Computed values

[r2SCAN+rVV10] Be-substituted m-phase Hf₀.₅Zr₀.₅O₂ (P21/c) with a Be cation fraction of 9.38% and a compensating O-vacancy fraction of 4.69%, cell and ions relaxed to zero stress, single Zr₁₅Hf₁₄Be₃O₆₁ SQS cell: Born effective charge Z* of Be (average) = 2.02 e, Born effective charge Z* of Hf (average) = 5.06 e, Born effective charge Z* of Zr (average) = 5.17 e, Born effective charge Z* of O (average) = -2.53 e
[r2SCAN+rVV10] Be-substituted m-phase HfO₂ (P21/c) with a Be cation fraction of 9.38% and a compensating O-vacancy fraction of 4.69%, cell and ions relaxed to zero stress, single Hf₂₉Be₃O₆₁ SQS cell: Born effective charge Z* of Be (average) = 2.01 e, Born effective charge Z* of Hf (average) = 5.03 e, Born effective charge Z* of O (average) = -2.49 e
[r2SCAN+rVV10] vacancy-compensated Be-doped Pca2₁ Hf₀.₅Zr₀.₅O₂, Be on 3.12% of cation sites and vacancies on 1.56% of O sites, (001) film, in-plane biaxial strain -2%, a single quasi-random Zr₁₆Hf₁₅BeO₆₃ configuration: Born effective charge Z* of Be (average) = 2.02 e, Born effective charge Z* of Hf (average) = 5.23 e, Born effective charge Z* of Zr (average) = 5.31 e, Born effective charge Z* of O (average) = -2.62 e
[r2SCAN+rVV10] polar orthorhombic (Pca21) ZrO2 with Be on 3.12% of the cation sites and compensating vacancies on 1.56% of the O sites, (111) film at +2% biaxial strain, one quasi-random Zr31BeO63 cell: Born effective charge Z* of Be (average) = 1.97 e, Born effective charge Z* of Zr (average) = 5.35 e, Born effective charge Z* of O (average) = -2.66 e